With SOGGA, we obtain for TaRu2RhAl2 (No. 99) a D(E) averaged from about 0.2 eV below to about 0.2 eV above EF of 0.478 states/eV per atom.
With PBEsol, we obtain for NbCoNiAl (F-43m) (at 6 GPa) a D(E) averaged from about 0.2 eV below to about 0.2 eV above EF of 1.012 states/eV per atom, a mean carrier speed at the Fermi energy of 2.089 10⁵ m/s, a spin polarization P close to the Fermi level of -18.36 % and a largest local spin magnetic moment μ_spin of 0.424 μ_B.
With PBEsol, we obtain for In2SiO (I-42d) a D(E) averaged from about 0.2 eV below to about 0.2 eV above EF of 0.099 states/eV per atom, a GH of 18.84 GPa, an E_Hill of 52.02 GPa, an elastic stiffness constant C11 of 80.18 GPa, an elastic stiffness constant C12 of 67.49 GPa and an elastic stiffness constant C13 of 65.32 GPa.
Calculations on TaW2MoCo2 (No. 42) (on the lattice of TaNb2MoCo2) with r2SCAN yield a D(E) averaged from about 0.2 eV below to about 0.2 eV above EF of 0.851 states/eV per atom, a direction-averaged Drude plasma frequency of 2.809 eV and an orientationally averaged ρλ figure of merit of 15.64 10⁻¹⁶ Ω m².
With mBEEF, we obtain for Zn2Sb (P63/mmc) (on the lattice of Au2Sb) a D(E) averaged from about 0.2 eV below to about 0.2 eV above EF of 0.394 states/eV per atom.
Calculations on ordered Y3Sn0.5Si0.5C (No. 225) with PBEsol yield a D(E) averaged from about 0.2 eV below to about 0.2 eV above EF of 0.401 states/eV per atom, a GH of 67.99 GPa, an E_Hill of 162.9 GPa, an elastic stiffness constant C11 of 203.0 GPa, an elastic stiffness constant C12 of 33.33 GPa and an elastic stiffness constant C44 of 58.59 GPa.
Calculations on Co4Pt (No. 71) (on the lattice of Co4Ni) with r2SCAN yield a D(E) averaged from about 0.2 eV below to about 0.2 eV above EF of 0.826 states/eV per atom, a spin polarization P close to the Fermi level of -68.24 % and a largest local spin magnetic moment μ_spin of 1.921 μ_B.
With LDA, we obtain for WZrGe2 (No. 187) (remark: doubtful) a D(E) averaged from about 0.2 eV below to about 0.2 eV above EF of 0.529 states/eV per atom.